{"formula": "HN(CH3)2(ads) → N(CH3)2(ads) + H(ads) on the Rh(111) surface", "xc": "harmonic transition-state theory on r2SCAN+rVV10//rev-vdW-DF2", "remark": "the same calculation in rev-vdW-DF2 missed its lab check on barriers; the slab's lower magnetic state isn't used", "log₁₀ of the forward rate constant kf (s⁻¹) at 200 °C": 2.5, "log₁₀ of the forward rate constant kf (s⁻¹) at 300 °C": 4.4, "log₁₀ of the forward rate constant kf (s⁻¹) at 400 °C": 5.8, "lg(k_rev/s⁻¹) at 300 °C, site-normalised, unit coverages": 3.6, "log10 γ at 300 °C, γ = reaction probability per gas-surface collision": -0.1}